Computed values

Within ωB97X-D3(BJ), Pt(CH3)2(cod)(g) + SiH(CH3)3(g) → PtH(CH3)(cod)(g) + Si(CH3)4(g) (cod: 1,5-cyclooctadiene) is found to have a TS entropy at 298 K and 1 bar relative to separated reactants (singlet pathway, step 2 of 2) of -194.0 J/(mol K) and a change in zero-point energy from the free reactants to the transition state of step 2 of 2 on the singlet surface of 7.7 kJ/mol. Within HSE06 hybrid DFT, the Fe_i defect in baddeleyite-type HfO2 (remark: a lower state may be missing; less sure for a partly filled d or f shell; a charge may not be stable; the host's gap may be too narrow; this method missed its lab check) is found to have a (−/2−) thermodynamic transition level below the conduction band edge of 0.03 eV. An H on metal at an O vacancy holding one H (charge -1; with two electrons trapped on metals) in non-crystalline In–Ga–Zn oxide with [In]:[Ga]:[Zn] = 3:2:1 was studied in HSE06 on r²SCAN geometries (remark: such values missed their lab check, which had only other elements; a learned potential made the glass; most sites may ionize in a larger cell; some sites include a lasting rearrangement of the glass; most sites are probably less stable than at charge +1), where its ²H quadrupole coupling constant magnitude C_Q averaged over the 5 sites where the ²H bonds to 1 In equals 0.059 MHz, its ²H quadrupole coupling constant magnitude C_Q averaged over the 5 sites where the ²H bonds to 2 In equals 0.056 MHz and its ²H quadrupole coupling constant magnitude C_Q averaged over the 4 sites where the ²H bonds to 1 In and 1 Ga equals 0.073 MHz. Within HSE06 on r²SCAN geometries, an In atom (with a share of the trapped electrons; neighbours O at 2.10, 2.28 and 2.30 Å; nearest metal Zn at 2.63 Å; 2.08 Å from the defect) at an O vacancy holding one H (charge -1; as H on metal; the missing O was bonded to 2 In and 2 Zn; nearest metals Zn at 1.8 Å, Zn at 2.0 Å, In at 2.1 Å, In at 2.6 Å and Zn at 3.8 Å) in non-crystalline InGaZnO4 (remark: such values missed their lab check, which had only other elements; a learned potential made the glass; it may ionize in a larger cell; metals trap two of the electrons, and in HSE06 such forms are almost never as stable as charge +1) is found to have a C_Q(¹¹⁵In) of -478 MHz and an electric field gradient asymmetry parameter of 0.22. bulk diffusion of Mg in fcc Cu was studied in RPBE (remark: the same calculation in r2SCAN missed its lab check), where its energy of Mg in the substitutional position above its ground-state configuration there equals 0.00 eV and its energy of the Mg–vacancy complex on Cu sites above the most stable Mg configuration there equals 0.89 eV. Pca21 Hf0.5Zr0.5O2 with N replacing 3.12% of the anions and F replacing 3.12% of the anions (zero external stress, single Hf16Zr16O60N2F2 SQS cell, lowest-lying free (unconstrained) switching path found, 32-f.u. cell) was studied in r²SCAN+rVV10 (remark: not checked against measurements), where its polarisation switching barrier equals 58.3 meV per formula unit. Within HSE06 on r²SCAN geometries, an In atom (neighbours O at 2.09, 2.11, 2.17 and 2.21 Å; H at 1.86 Å; nearest metal Ga at 3.40 Å; 1.86 Å from the defect) at an O vacancy with one H 2.6 Å away (charge 0; as H on metal; the missing O was bonded to 2 In and 1 Ga; the metals nearest to the vacant site are Ga at 1.9 Å, In at 2.3 Å, In at 2.3 Å, Ga at 3.0 Å and In at 3.4 Å) in amorphous In-Ga oxide (In:Ga = 3:1) (remark: not checked against measurements; a learned potential made the glass; this method's Ga and In couplings were 30 to 70% too small in two measured radicals; the isotropic part lacks core polarization; this form is never the stable one in HSE06) is found to have a Fermi contact term for ¹¹⁵In of -120 MHz, a principal ¹¹⁵In hyperfine coupling constant of least magnitude of -107 MHz, a ¹¹⁵In hyperfine interaction along the principal axis of second-strongest coupling of -125 MHz and a largest-magnitude principal value of the ¹¹⁵In hyperfine tensor of -128 MHz. Within ωB97M-V/SMD//B3LYP-D4 with no outer waters, [Co(C6H5N3)2(H2O)4]²⁺(aq) (octahedral, quartet, ligand bound by 2 ring N, protonated at ring N ×2; ligand, in any protonation state: benzotriazole) is found to have a Co charge in Knizia's intrinsic atomic orbital scheme of 1.41 e, a mean intrinsic atomic orbital charge per benzotriazole ligand of 0.13 e, a mean IAO fragment charge per aquo ligand of 0.09 e, an IAO charge on the most positive H of 0.435 e and an atomic spin population of cobalt of 2.78.